Calculated properties

With r2SCAN, we obtain for Ag migration by the vacancy mechanism in RhAl [Pm-3m] (on Al's site, paired with a vacancy of Al) (remark: not checked against measurements) a binding energy of the solute–vacancy pair (positive values mean binding) of -0.15 eV.

Calculations on W migration by the vacancy mechanism in RuAl [Pm-3m] (starting from W on Ru's site and a vacancy of Ru, whose lowest pair has W moved to Al's site) with PBEsol on r2SCAN geometries (remark: not checked against measurements; the host rearranges differently round the pair and the lone vacancy) yield a binding energy of the solute–vacancy pair (positive values mean binding) of 0.76 eV.